Computed values

* Cu2Ac2O5(110) slab (C2/m, No. 12), 7.8 Å film: HSE06 calculated Eg (direct) 1.964 eV
* NiSbO2 (C2221): HSE06 total magnetic moment per atom 0.25 μB per atom
* ScCaAsO (Pmma, No. 51), S atom occupying an O lattice site, 1 in 8: PBEsol DOS within ~0.4 eV of EF 0.033 states/eV per atom
* SnPbO3 (R-3): rVV10 (remark: doubtful: it relaxed to a cell whose proportions differ from the given one's by over 8%) elastic constant C44 27.21 GPa, Poisson's ratio (Voigt–Reuss–Hill average) 0.291